r2SCAN+rVV10 predicts that orthorhombic GaRh3Se5 (Pmn2_1) has a shear modulus μ of 64 GPa and an E of 163 GPa. r2SCAN+rVV10 predicts that hexagonal Tb3TiBi5 (P6_3/mcm) has a shear modulus μ of 32 GPa and an E of 83 GPa. r²SCAN gives tetragonal Pd2ZrS4 (I4_1/a) a shear modulus μ of 38 GPa and an E of 103 GPa. r²SCAN predicts that rhombohedral RbIO3 (R3m) has a shear modulus μ of 17 GPa and an E of 41 GPa. GGA-PBE predicts that SmRu3B2 (P6/mmm) has a shear modulus μ of 104.6 GPa and an E of 271 GPa. r²SCAN predicts that orthorhombic Mg2VN3 (Cmc2_1) has a shear modulus μ of 58 GPa and an E of 153 GPa. r²SCAN predicts that tetragonal Co2Ni2Be (I4/mmm) has a shear modulus μ of 111 GPa and an E of 282 GPa. r2SCAN+rVV10 gives hexagonal BaPtAs (P-6m2) a shear modulus μ of 32 GPa and an E of 84 GPa.